DFT results

NaBa2Pt (R-3m, #166) was studied in PBEsol, where its resistivity at 300 K of a square wire 8 nm wide equals 59.5 μΩ cm.
Within PBEsol, LaCeSi4 (P6/mmm, #191) is found to have a resistivity at 300 K of a square wire 8 nm wide of 34.4 μΩ cm.
ZrCuSi (P4/nmm) was studied in PBEsol, where its resistivity at 300 K of a square wire 8 nm wide equals 32.0 μΩ cm.
LiPt2Ga (I4/mmm, #139) was studied in PBEsol, where its resistivity at 300 K of a square wire 8 nm wide equals 10.6 μΩ cm.
B2 TiOs was studied in PBEsol, where its resistivity at 300 K of a square wire 8 nm wide equals 23.9 μΩ cm.
TiWB2 (Amm2, #38) was studied in PBEsol, where its resistivity at 300 K of a square wire 8 nm wide equals 26.0 μΩ cm.
Within PBEsol, MoP2 (molybdenum diphosphide) (C2/m, #12) is found to have a resistivity at 300 K of a square wire 8 nm wide of 41.1 μΩ cm.
Within PBEsol, ScAu2 (I4/mmm, #139) is found to have a resistivity at 300 K of a square wire 8 nm wide of 22.9 μΩ cm.
Zr2CS (zirconium carbosulfide) (R-3m, #166) was studied in PBEsol, where its resistivity at 300 K of a square wire 8 nm wide equals 36.1 μΩ cm.
TaPt (P4/mmm, #123) was studied in PBEsol, where its resistivity at 300 K of a square wire 8 nm wide equals 15.8 μΩ cm.
Within PBEsol, ZrReSi (P-62m, #189) is found to have a resistivity at 300 K of a square wire 8 nm wide of 36.8 μΩ cm.
CaPtGe (I41md) was studied in PBEsol, where its resistivity at 300 K of a square wire 8 nm wide equals 102.1 μΩ cm.